{"formula": "Cs2SrCo2F8", "sg": "R-3m", "xc": "PBE+U", "max. atomic spin moment ms [μ_B]": 2.740}
{"formula": "Li12Mn4SO11", "sg": "Amm2", "xc": "r²SCAN+rVV10", "remark": "not the ground state", "max. atomic spin moment ms [μ_B]": 3.093}
{"formula": "CsNiSi3O8", "sg": "C2", "xc": "DFT-r2SCAN", "max. atomic spin moment ms [μ_B]": 2.020}
{"formula": "MnSe", "sg": "R-3m", "xc": "PBE0", "max. atomic spin moment ms [μ_B]": 4.459}
{"formula": "double perovskite Ba2NiWO6", "case": "sheared by +6.75% between the [110] and [001] axes", "xc": "MS2", "max. atomic spin moment ms [μ_B]": 1.707, "strain-induced change in total energy [meV per atom]": 16.67, "shear stress [GPa]": 6.077, "expt.": "unstrained Ba2NiWO6 (perovskite, Fm-3m): ordered moment 2.3 μB (for Ni, neutron diffraction)"}
{"formula": "CrPtAs", "sg": "P-62m", "xc": "AM05", "max. atomic spin moment ms [μ_B]": 3.174}
{"formula": "Ge2V2Te5", "sg": "P3m1", "xc": "vdW-DF-C09", "max. atomic spin moment ms [μ_B]": 2.778}
{"formula": "BaSrFeBiO6", "sg": "F-43m", "case": "+3.6% biaxial strain in the (001) plane", "xc": "TPSS", "remark": "not the ground state", "max. atomic spin moment ms [μ_B]": 2.645}